Calculated properties

Formula & Symmetry & Case & Theory & Remark & Result \\
\hline
La3Co & Pnma & interstitial Be & r²SCAN & with one Co atom pushed out of its site & relaxation volume Ω$_{rel}$ of an interstitial beryllium atom 11.8 Å^3 \\
CsC2N5 & C2/c & interstitial Be & r²SCAN & - & relaxation volume Ω$_{rel}$ of an interstitial beryllium atom 99.8 Å^3; change in total magnetization of the cell upon insertion of one Be atom 2 μB \\